compound; space group; case; theory; result
EuH2 (europium hydride); Pnma, orthorhombic; under biaxial strain of -1.5% in the (001) plane; GGA-PBEsol; "largest single-site spin moment (m_max) 6.578 μB; strain energy 2.027 meV atom⁻¹; mean in-plane stress (negative in compression) -1.533 GPa"
Mn2BiGaO5; P63/mmc; -; PBE+U; largest single-site spin moment (m_max) 4.600 μB